DFT results

r2SCAN+rVV10 predicts that a slab model of the monoclinic ZrO2 (100) surface (P21/c, free-standing, 6 cation layers) (2 O_ads (peroxide)/28 Å² on each face) (remark: not checked against measurements) has a surface stress fxx (x along the 5.23 Å cell edge, tensile > 0) of 0.53 N/m, a transverse surface stress (90° to the 5.23 Å cell axis, tensile > 0) of 1.26 N/m and an unsigned shear surface stress along the cell's 5.23 Å side of 1.36 N/m.
r2SCAN molecular dynamics gives one impact of a neutral 25 eV He atom on clean (100)-oriented tungsten surface (incident along the normal, on a line that passes 0.19 Å from W 1.5 Å below the top and 0.21 Å from W 4.7 Å below the top, slab at 0 K) (remark: not checked against measurements; one trajectory, not a mean) a reflected He kinetic energy of 23.20 eV, a fraction of incident energy retained by the reflected He of 92.8 %, an outgoing angle of the reflected helium atom with respect to the surface normal of 29 degrees and a He scattering angle on reflection (0 = undeflected) of 151 degrees.
HSE06 ΔSCF predicts that an In atom (bonded to 3 O at 2.04 to 2.13 Å and 1 N at 2.31 Å; bonded to the added N; 5.9 Å into the amorphous InGa3Zn2O8 from the interface) at an O vacancy with added N (charge +1; 6.7 Å into the amorphous InGa3Zn2O8 from the interface) in a stack of a-HfO2 on a-InGa3Zn2O8 (remark: atoms' shifts narrowly missed their lab check; one small model of the interface; includes a wider rearrangement of the stack) has a ΔBE (In 3d, same atom, with defect minus without) of 0.09 eV.
r2SCAN+rVV10 gives SrTiO3 (perovskite, 8 f.u. cell, 4 Ca in place of Sr) (one quasi-random cell, (001) film clamped to the lattice of SrMoO3, space group Pm) (remark: not checked against measurements; for one orientation of the dopants) a maximum deviation of oxygen from its ideal crystallographic position of 0.42 Å.